Formula; Space group; Method; Remark; E_f [eV atom⁻¹]
Sn3C; R-3m; r2SCAN meta-GGA; -; 0.6
MgScGaS4; Imma; r2SCAN meta-GGA; -; -1.6
TiIr2In; P4/mmm; vdW-DF2; -; -0.4
NbTiC2; Pmmn; r²SCAN+SOC; -; -0.9
In3P2Bi; I-4m2; DFT (PBEsol); -; 0.0
TiNbCoAl5; P4/mmm; PET-OMat-S (machine-learned potential); -; -0.3
W2CoPt; Pmm2; AM05; -; -0.1
NbPt6Sn; P4/mmm; HSE06 hybrid DFT; doubtful: it includes the strain energy of another functional's geometry; -0.6
Na2HgSe2; I4/mmm; PET-OMAD-S (machine-learned potential); -; -0.7
SrAuSi2P3; P21/m; HSE06 hybrid DFT; -; -0.5
Pt5In; P-62m; DFT-LDA; -; -0.2
LiAl2; Fm-3m; DFT (PBEsol); -; 0.2
Hf2ZnAl3; R-3m; r2SCAN meta-GGA; -; -0.5
OsOBr2; Immm; rVV10; -; -0.8
CuGa5O8; F-43m; DFT (PBEsol); -; -1.7
BaZrN2; I-42d; MACE-MPA-0+D3(BJ) (machine-learned potential); -; -1.3